Al13Hf2NaSiTa2 (P4/nmm)
functional: DFT (r2SCAN)
formation energy with respect to competing phases: 11 meV/atom
Fermi-level density of states: 0.16 per eV per atom

Al10FeMo9O30 (P1)
functional: r2SCAN+U
formation energy with respect to competing phases: 98 meV/atom

RbHfAsS (P21/m)
functional: DFT (r2SCAN)
formation energy with respect to competing phases: 30 meV/atom

Ba2(SO4)2·H2O (P3_1)
functional: DFT (r2SCAN)
formation energy with respect to competing phases: 38 meV/atom